Simulation summary

crystal; space group; case; functional; result
Ga2Al3As3Sb2; Imm2; -; MACE-MPA-0+D3(BJ) (machine-learned potential); volume 25.0 Å³ per atom
Zn₃CdMgSe₅; Imm2, No. 44; -; MACE-MPA-0 (machine-learned potential); formation energy -0.80 eV per atom
GaCo₂Ge; Fm-3m, No. 225; (001) plane strained biaxially by +3%; DFT-r2SCAN; magnetic moment 0.37 μB per atom
Ta₃W₂; C2/m, No. 12; -; OFR2; density of states within about 0.2 eV of the Fermi level 0.835 states/eV per atom
Na₂CsBN₂; I4/mmm, No. 139; -; DFT-PBEsol; elastic Debye temperature 313.6 K
ZrCdAg₂S₄; I-42m, No. 121; -; PET-MAD-S 1.6 (machine-learned potential); lowest optical phonon at the zone centre (negative if imaginary) 38.36 cm⁻¹
Al₃Cu₂PdZr₂Sc; Amm2, No. 38; -; AM05; density of states within about 0.2 eV of the Fermi level 0.708 states/eV per atom
chalcopyrite SnCdSb₂; -; (100) plane strained biaxially by -1.2%; PET-MAD-S 1.6+D3(BJ) (machine-learned potential); "energy relative to the unstrained cell 1.731 meV/atom; mean in-plane stress, positive in tension -0.656 GPa"